## alpha-quartz silicon(IV) oxide, complex formed by substitutional C on the O site and interstitial Cu (C_{O}–Cuᵢ), charge +2, spin 1/2, about C1 symmetry, nucleus: Cu with 2 O at 1.86 to 1.89 Å and 1 C at 2.11 Å, part of the defect, 2.11 Å from the atom with the most spin
DD-PBE0 on HSE06 geometries results
remark: transition-metal guests' couplings missed their lab check; may be spin-contaminated; the orbital term is left out, and may be large
anisotropic part (A∥ − A_iso)/2 of the ⁶³Cu hyperfine interaction: -253 MHz

## a-Ga-Zn-O (cation ratio Ga:Zn = 2:1), O atom (bonded to 2 Ga and 1 Zn; 3.38 Å from the defect) at interstitial H (charge -1; as a hydroxyl; nearest metals Ga at 2.4 Å, Zn at 2.7 Å, Ga at 2.8 Å, Ga at 3.0 Å and Ga at 3.0 Å)
LAK on r2SCAN geometries results
remark: such values missed their lab check; a learned potential made the glass; metals trap two of the electrons
¹⁷O quadrupole coupling C_Q (eQV_zz/h): 5.60 MHz

## reaction of H₃PO₄ with the aluminum silicate model compound Al(OH)₂(H₂O)-OSi(OH)₃ to break the Al–O bond under aqueous conditions, 3 further explicit waters, etchant at 1 mol/L, a path on which the metal first binds the new group
ωB97M-V/C-PCM//B3LYP-D4 results
remark: this method missed its lab check; the change with temperature is unreliable; the metal has fewer neighbors than in many solids, so may react far more easily than its film; the metal may hold too few waters; ωB97M-V's barriers on metals are below measured ones; forms with a further bridge, which can be much lower, were left out
per-bond log10 TST rate (rate in s⁻¹) for 1 M etchant at T = 80 °C: 6.1
per-bond log10 TST rate (rate in s⁻¹) for 1 M etchant at T = 160 °C: 7.4

## amorphous Ga2O3, Ga atom (bonded to 5 O; to 4 O without the defect; 2.39 Å from the defect) at interstitial H (charge -1; as a hydroxyl; nearest metals Ga at 2.4 Å, Ga at 2.5 Å, Ga at 2.8 Å, Ga at 3.0 Å and Ga at 3.0 Å)
r2SCAN results
remark: not checked against measurements; a learned potential made the glass; metals trap two of the electrons; includes a lasting rearrangement of the glass; without the cell's charged background, about 0.2 eV higher per unit of positive charge; with the core hole its sign may differ
Ga 1s BE shift (initial state only) vs. mean Ga BE of the defect-free film: -0.24 eV
initial-state chemical shift of the Ga 1s XPS binding energy from the same atom's defect-free value: -0.41 eV